Calculated properties

Task: estimate the DFT-HSE06 result for monoclinic Ag4Pt7IrZr4 (No. 12) (near pair) (remark: doubtful: it includes the strain energy of another functional's geometry).
Answer: pair interaction energy E_int (negative values indicate attraction) -0.005 eV

Q: What does DFT-r2SCAN give for monoclinic Ga8Pt5NiSr2 (No. 8) (middle one of the dopant pairs) (remark: doubtful: the reference from which the result counts may be unsound)?
A: The pair interaction energy E_int (negative values indicate attraction) is -0.277 eV.

Q: What does DFT-HSE06 give for triclinic Y25Sb5Se18Cl2 (No. 1) (middle one of the dopant pairs) (remark: doubtful: it includes the strain energy of another functional's geometry)?
A: The pair interaction energy E_int (negative values indicate attraction) is -0.058 eV.

Task: estimate the HISS result for tetragonal Rh25Zr2 (No. 139) (middle one of the dopant pairs) (remark: doubtful: it includes the strain energy of another functional's geometry).
Answer: pair interaction energy E_int (negative values indicate attraction) -0.272 eV

Task: estimate the DFT-HSE06 result for triclinic PtNi8Si3 (No. 1) (near pair) (remark: doubtful: it includes the strain energy of another functional's geometry).
Answer: pair interaction energy E_int (negative values indicate attraction) -0.298 eV

Q: What does DFT-r2SCAN give for triclinic ZnCuCd5STe6 (No. 1) (near pair) (remark: doubtful: a label or description may not fit the structure that was computed)?
A: The pair interaction energy E_int (negative values indicate attraction) is -0.174 eV.

Task: estimate the SCAN+rVV10 result for Ta5MoIr6 (Cm) (middle pair) (remark: doubtful: it includes the strain energy of another functional's geometry).
Answer: pair interaction energy E_int (negative values indicate attraction) 0.076 eV

Task: estimate the DFT-HSE06 result for orthorhombic Cu11LiPt4 (No. 38) (near pair) (remark: doubtful: it includes the strain energy of another functional's geometry).
Answer: pair interaction energy E_int (negative values indicate attraction) 0.047 eV